{"formula": "NiWO4", "sg": "P2/c, #13", "xc": "B1WC", "remark": "not the ground state", "theoretical band gap [eV]": 2.97, "experiment": "band gap = 2.97 eV (wolframite)"}